Calculations on Sb substituting for Te in Ge4S2SeTe in Cc (1 in 4) with LDA (remark: doubtful: it includes the strain energy of another functional's geometry) yield an energy of substitution of 0.74 eV.
Calculations on Bi-site Te (Te_Bi) in RbKAuBi in Ama2, orthorhombic (1 in every 8 substituted) with GGA-PBEsol (remark: doubtful) yield an energy of substitution of -0.47 eV.
With SOGGA, we obtain for Co-site Ni (Ni_Co) (13-fold site) in Ti5Co3 in P4/mmm, tetragonal (1 in every 12 substituted) (remark: doubtful: it includes the strain energy of another functional's geometry) an energy of substitution of 0.05 eV.
With GGA-PBEsol, we obtain for O-site B (B_O) in Y6In2CO in Fm-3m, cubic (1 in every 4 substituted) an energy of substitution of 6.45 eV.